Simulation summary

| formula | symmetry | case | functional | remark | A_iso(⁵³Cr) [MHz] | b(⁵³Cr) (hyperfine convention A∥ = a_iso + 2b) [MHz] |
|---|---|---|---|---|---|---|
| germanium | - | chromium on a lattice site (CrGe), at the measured lattice, charge -1, spin 3/2, about C3v symmetry, nucleus: Cr with 4 Ge at 2.45 to 2.46 Å, part of the defect and with the most spin | HSE06 hybrid DFT | transition-metal guests' couplings missed their lab check; may be spin-contaminated; sensitive to the k-mesh; the orbital term is left out, and may be large | 10.8 | -3.70 |
| ordered Hf₀.₅Zr₀.₅O₂ | Pc | chromium-on-hafnium substitution (CrHf), polar orthorhombic phase, Hf and Zr in alternate (001) planes, charge -2, spin 2, about C1 symmetry, nucleus: Cr with 5 O at 2.05 to 2.28 Å, part of the defect and with the most spin | DD-PBE0 on HSE06 geometries | transition-metal guests' couplings missed their lab check; the orbital term is left out, and may be large | 25.1 | -6.10 |